Computed values

Crystal; Symmetry; Functional; Result; lab value
Heusler Ru2NbGa; Fm-3m, cubic; DFT (r2SCAN); magnetic moment 0.00 μB/atom; -
H3IO2; P-1, triclinic; r2SCAN+D4; formation energy -0.75 eV/atom; -
Hf2N2Te; P6_3/mmc, hexagonal; DFT (r2SCAN); calculated band gap 0.00 eV; -
tetragonal BiOI; P4/nmm; QSGW; least direct gap by QSGW 3.26 eV; smallest direct gap = 1.94 eV (298 K, optical absorption)
NbAl3; I4/mmm; DFT (r2SCAN); volume 15.7 Å³/atom; -
LiCoAlH5 (lithium cobalt aluminum hydride); P4/nmm, tetragonal; DFT (r2SCAN); magnetic moment 0.00 μB/atom; -
CrSeF; Cm, monoclinic; DFT (PBE); "largest atomic moment 2.84 μB; magnetisation 0.66 T; lead of parallel spins over the best other order 47.9 meV per magnetic atom"; -
YZrO2N; Pnma, orthorhombic; DFT (r2SCAN); "density 5.73 g/cm³; cohesive energy 7.09 eV/atom"; -